DFT results

With PBE0-D3(BJ)/SMD//B3LYP-D4 with no outer waters and a literature proton hydration energy, we obtain for the reaction [CeF(H2O)7]³⁺ ⇌ [CeF(OH)(H2O)6]²⁺ + H⁺ in aqueous solution (remark: the same calculation in ωB97M-V/SMD missed its lab check; the method's mean absolute error on like measurements is 4.1 log units) a −log₁₀ K$_a$ (T = 25 °C) of -5.1.

Calculations on the aqueous equilibrium HS⁻ ⇌ S²⁻ + H⁺ (ligand, in any protonation state: sulfide) with PBE0-D3(BJ)/SMD//B3LYP-D4 with no outer waters and a literature proton hydration energy (remark: the same calculation in ωB97M-V/SMD missed its lab check; the method's mean absolute error on like measurements is 3.8 log units) yield a −log₁₀ K$_a$ (T = 25 °C) of 41.9.

Calculations on the acid dissociation [WOF$_3$(OH)(H$_2$O)] ⇌ [WO$_2$F$_3$(H$_2$O)]⁻ + H⁺ in water with r2SCAN-D4/SMD//B3LYP-D4 with 12 explicit outer waters (remark: the same calculation in ωB97M-V/SMD missed its lab check; the method's mean absolute error on like measurements is 2.6 log units) yield a −log₁₀ K$_a$ (T = 25 °C) of -0.3.

With DLPNO-CCSD(T)/CBS//B3LYP-D4 plus ωB97M-V/SMD solvation with no outer waters and a literature proton hydration energy, we obtain for the acid ionization C$_2$H$_5$N$_4$⁺(aq) ⇌ H⁺(aq) + C$_2$H$_4$N$_4$(aq) (ligand, in any protonation state: 3-amino-1,2,4-triazole) (remark: the same calculation in ωB97M-V/SMD missed its lab check; the method's mean absolute error on like measurements is 3.2 log units) a −log₁₀ K$_a$ (T = 25 °C) of 2.9.

Calculations on the deprotonation of [Ge(H$_2$PO$_4$)(OH)$_3$(H$_2$O)] in water to give [Ge(HPO$_4$)(OH)$_3$]⁻, H$_2$O and H⁺ (ligand, in any protonation state: phosphate) with DLPNO-CCSD(T)/CBS//B3LYP-D4 plus ωB97M-V/SMD solvation with no outer waters and a literature proton hydration energy (remark: the same calculation in ωB97M-V/SMD missed its lab check; the method's mean absolute error on like measurements is 4.4 log units) yield a −log₁₀ K$_a$ (T = 25 °C) of -2.2.

With ωB97M-V/SMD//B3LYP-D4 with no outer waters and a literature proton hydration energy, we obtain for the aqueous equilibrium [Ge(HPO4)(OH)3]⁻ + H2O ⇌ [Ge(HPO4)(OH)4]²⁻ + H⁺ (ligand, in any protonation state: phosphate) (remark: this method missed its lab check; the method's mean absolute error on like measurements is 4.1 log units) a −log₁₀ K$_a$ (T = 25 °C) of 6.6 and a standard reaction Gibbs energy at 25 °C of 37.8 kJ/mol.

With ωB97M-V/C-PCM//B3LYP-D4 with no outer waters and a literature proton hydration energy, we obtain for [Pb(C$_2$H$_3$N$_3$)(H$_2$O)$_5$]²⁺ = [Pb(C$_2$H$_2$N$_3$)(H$_2$O)$_3$]⁺ + 2 H$_2$O + H⁺ (aqueous) (ligand, in any protonation state: 1,2,4-triazole) (remark: the same calculation in ωB97M-V/SMD missed its lab check) a −log₁₀ K$_a$ (T = 25 °C) of 4.9.

Calculations on the acid dissociation [TaF$_3$(OH)$_2$(H$_2$O)] ⇌ [TaOF$_3$(OH)(H$_2$O)]⁻ + H⁺ in water with ωB97M-V/SMD//B3LYP-D4 with 12 explicit outer waters plus a DLPNO-CCSD(T) correction found without them (remark: the same calculation in ωB97M-V/SMD missed its lab check; the method's mean absolute error on like measurements is 1.9 log units) yield a −log₁₀ K$_a$ (T = 25 °C) of -3.0.